Q: What does HSE06 on r2SCAN geometries give for ZnO (space group P6_3mc) doped with 8.8×10²⁰ cm⁻³ of Hf replacing 2.08% of the Zn atoms (periodically doped with neutral impurities, r2SCAN cell parameters from before doping, excluding SOC) (remark: this method missed its lab check)?
A: The cc component of the optical mass tensor for undoped host bands rigidly filled to the same electron density is 0.482 mₑ and the free-carrier optical mass for light polarized perpendicular to c (rigid-band host, equal electron concentration) is 0.501 mₑ.

Q: What does DFT-r2SCAN give for heavily B-doped Si₃Ge (P-4m2) with 1.56% substitution on the Ge sublattice (1.9×10²⁰ cm⁻³) (chemically ordered alloy, periodic neutral impurities, r2SCAN lattice of the undoped host, spin-orbit coupling neglected) (remark: the same calculation in HSE06 missed its lab check)?
A: The hole optical effective mass along c from the rigid bands of the pristine host at equal carrier density is 0.312 mₑ and the conductivity effective mass perpendicular to c for the undoped host with rigid bands at the same hole concentration is 0.317 mₑ.